rev-vdW-DF2 with spin-orbit coupling gives a 5-layer stack of WSe2 in AbA BcB CbC AcA CbC stacking (sites lettered from the bottom, anions in capitals) (remark: not checked against measurements) a conduction band minimum relative to the vacuum above (at 0.56 of the way from Γ to K) of -4.126 eV, a share of the conduction band minimum on layer 1 from the bottom of 1 %, a share of the conduction band minimum on layer 2 from the bottom of 8 %, a share of the conduction band minimum on layer 3 from the bottom of 31 %, a share of the conduction band minimum on layer 4 from the bottom of 44 % and a share of the conduction band minimum on layer 5 from the bottom of 16 %.